Computed values

Formula  Symmetry  Method  Result
thallium chromium plutonium telluride Tl3Cr2PuTe6  C2/m  r²SCAN+rVV10  sizes of spin moments (with spin-orbit coupling, Cr) 3.30 μB; sizes of spin moments (with spin-orbit coupling, Pu) 4.76 μB; sizes of spin moments (with spin-orbit coupling, Te) 0.14 μB; net spin moment (with spin-orbit coupling) 10.92 μB per formula unit
sodium thallium ruthenium oxide Na2Tl3RuO6  C2/m  DFT (r2SCAN)  sizes of spin moments (with spin-orbit coupling, Ru) 0.88 μB; net spin moment (with spin-orbit coupling) 1.06 μB per formula unit
lanthanum rhodium iridium arsenide La2RhIr3As4  P-4m2  DFT (r2SCAN)  sizes of spin moments (with spin-orbit coupling, Rh) 0.30 μB; net spin moment (with spin-orbit coupling) 0.52 μB per formula unit
As1 P1 U1  P4/nmm  DFT (r2SCAN)  sizes of spin moments (with spin-orbit coupling, U) 1.59 μB
thallium manganese vanadium selenide TlMnVSe3  Cmcm  DFT (r2SCAN)  sizes of spin moments (with spin-orbit coupling, Mn) 3.94 μB; sizes of spin moments (with spin-orbit coupling, V) 1.82 μB
Sc5HfIn2  Pbam  DFT (r2SCAN)  sizes of spin moments (with spin-orbit coupling, Sc) 0.50 μB; sizes of spin moments (with spin-orbit coupling, Hf) 0.63 μB; net spin moment (with spin-orbit coupling) 4.30 μB per formula unit
N2 Pu1 Te1 Zr1  P21/m  DFT (r2SCAN)  sizes of spin moments (with spin-orbit coupling, Pu) 3.47 μB; sizes of spin moments (with spin-orbit coupling, N) 0.09 μB; net spin moment (with spin-orbit coupling) 3.85 μB per formula unit
rubidium chromium telluride RbCr5Te8  C2/m  r²SCAN+rVV10  sizes of spin moments (with spin-orbit coupling, Cr) 3.21 μB; sizes of spin moments (with spin-orbit coupling, Te) 0.17 μB; net spin moment (with spin-orbit coupling) 15.18 μB per formula unit
HfMnFe intermetallic  Imma  DFT (r2SCAN)  sizes of spin moments (with spin-orbit coupling, Hf) 0.62 μB; sizes of spin moments (with spin-orbit coupling, Mn) 2.55 μB; sizes of spin moments (with spin-orbit coupling, Fe) 2.06 μB; net spin moment (with spin-orbit coupling) 3.38 μB per formula unit
bismuth nickel rhodium oxide Bi2NiRhO8  P2/m  r²SCAN+U  sizes of spin moments (with spin-orbit coupling, Ni) 1.64 μB; sizes of spin moments (with spin-orbit coupling, Rh) 0.50 μB
lanthanum manganese americium oxide LaMn2AmO6  Pmc21  r²SCAN+U  sizes of spin moments (with spin-orbit coupling, Mn) 3.36 μB; sizes of spin moments (with spin-orbit coupling, Am) 5.20 μB; net spin moment (with spin-orbit coupling) 2.25 μB per formula unit
Hf2ZrMn intermetallic  P4/mmm  DFT (r2SCAN)  sizes of spin moments (with spin-orbit coupling, Hf) 0.19 μB; sizes of spin moments (with spin-orbit coupling, Mn) 3.61 μB
LiPuBi  P63/mmc  DFT (r2SCAN)  sizes of spin moments (with spin-orbit coupling, Pu) 5.34 μB; net spin moment (with spin-orbit coupling) 5.87 μB per formula unit
CsCrPuO6  Imma  DFT (r2SCAN)  sizes of spin moments (with spin-orbit coupling, Cr) 1.59 μB; sizes of spin moments (with spin-orbit coupling, Pu) 1.27 μB; net spin moment (with spin-orbit coupling) 2.95 μB per formula unit
Hf2CrFe3 intermetallic  R-3m  DFT (r2SCAN)  sizes of spin moments (with spin-orbit coupling, Cr) 1.72 μB; sizes of spin moments (with spin-orbit coupling, Fe) 2.28 μB
Nb2Mn3Pt intermetallic  P63/mmc  DFT (r2SCAN)  sizes of spin moments (with spin-orbit coupling, Nb) 0.20 μB